{"formula": "gaseous AlMe(OtBu)", "case": "name: (tert-butoxo)(methyl)aluminium", "xc": "CCSD(T)//ωB97X-D3(BJ)", "remark": "not checked against measurements", "vertical ionization potential [eV]": 7.03, "adiabatic ionization energy [eV]": 6.20, "vertical first electron affinity [eV]": 0.84, "adiabatic electron affinity EA_ad [eV]": 1.14, "first VDE of the corresponding monoanion [eV]": 1.38}